Within OFR2, CaCu4As2 (P42/mnm) is found to have a DOS within ~0.4 eV of EF of 0.228 states/eV per atom.
Within SG4, Cu7YO12 (Im-3, cubic) is found to have a DOS within ~0.4 eV of EF of 0.437 states/eV per atom.